Simulation summary

compound; symmetry; functional; result; experimental value
Mg₂Co₃Si (magnesium cobalt silicide); No. 194; r²SCAN; N(E_F) 0.62 per eV per atom; -
Y₆ZnSe₃S₂; No. 12; r²SCAN; "ε_2^inter(3 eV) 4.7; ε_2^inter(5 eV) 4.7"; -
Cs₃LaEr₂Se₆ (cesium lanthanum erbium selenide); No. 12; r2SCAN+rVV10; energy separation between the two highest valence bands 0.00 eV; -
Ag₃AsS₃; No. 15; r2SCAN shifted to the HSE06 gap; "refractive index along c* at a wavelength of 589 nm 2.75; refractive index along the a axis at 589 nm 2.94; n_b(589 nm) 2.98"; Ag3AsS3 (proustite, R3c): refractive index = 3.088 (at 589 nm, in the basal plane)
CuCmOS; P4/nmm; r²SCAN; effective mass of electrons 0.31 m_0; -
BiCmBr6; C2; r2SCAN+rVV10; "hull distance 26 meV per atom; E_coh 3.36 eV per atom; density 5.45 g/cc; total magnetic moment 7 μB per formula unit; E_form (SOC) -1.351 eV per atom"; -
Ti-Co-Be-Ga compound TiCoBeGa; No. 216; r²SCAN; V/N 11.7 Å^3/atom; -
modified spinel Mg₂SiO₄; -; r²SCAN; energy separation between the two highest valence bands 0.07 eV; -